Calculated properties

- Ge1 In2 Pt3 (space group Cmcm): r²SCAN real part of the dielectric function at 633 nm -4.9, imaginary part of the dielectric constant at a wavelength of 633 nm 12
- YbRhCu (space group Imma): r²SCAN number of electrons in occupied 5d states per Yb atom 2.0, normalized first moment of the occupied Yb 5d projected density of states about EF -2.78 eV, number of electrons in occupied 4f states per Yb atom 13.6, normalized first moment of the occupied Yb 4f projected density of states about EF -0.70 eV, number of electrons in occupied 4d states per Rh atom 8.4, normalized first moment of the occupied Rh 4d projected density of states about EF -2.26 eV
- Sc3NiRu2In3 (space group P-62m): r²SCAN real part of the dielectric function at 633 nm 0.48, imaginary part of the dielectric constant at a wavelength of 633 nm 17
- K2AgSrCl5 (space group Cmc21): r²SCAN+rVV10 shifted to the HSE06 gap direct absorption edge (α = 1 μm⁻¹) 4.65 eV, theoretical absorption onset relative to the band gap 0.10 eV, direct absorption edge (α = 10 μm⁻¹) 6.80 eV, direct-transition absorption coefficient α(589 nm) 0.00 per μm, theoretical maximum power conversion efficiency of a 0.5 μm thick solar cell from direct absorption 0.0 %
- Al3 Mn1 Ru4 (space group Pmmm): r²SCAN spectral width of the indefinite-permittivity range 0.00 eV, mean imaginary dielectric constant ε₂ due to interband transitions at wavelengths of 800 to 2500 nm 37
- Au6 Ca2 Ge1 (space group P-3m1): r²SCAN imaginary dielectric function ε2 (interband only) at 3 eV 6.8, imaginary dielectric function ε2 (interband only) at 5 eV 5.5
- C12H8Cl3NO2S (space group P-1): r²SCAN+rVV10 zz component of the N electric-field-gradient tensor in its principal axis system -9.44 ×10²¹ V/m², asymmetry parameter η of the N EFG tensor 0.37, magnitude of the N quadrupole coupling constant 4.67 MHz, highest nuclear quadrupole resonance frequency of nitrogen 3.93 MHz, zz component of the S electric-field-gradient tensor in its principal axis system 5.07 ×10²¹ V/m², asymmetry parameter η of the S EFG tensor 0.23
- Ni2GeF8 (space group C2/m): r²SCAN+U average Bader charge of Ni 1.53 e, average Bader charge of Ge 2.83 e, average Bader charge of F -0.74 e